First-principles data

When yttrium substituting for niobium (YNb) in trigonal NbLiO₃ is calculated with r²SCAN, the distance from the Y atom to its nearest neighbour, O (charge 0) is 2.14 Å and the displacement of the Y atom from the lattice site (charge 0) is 0.03 Å.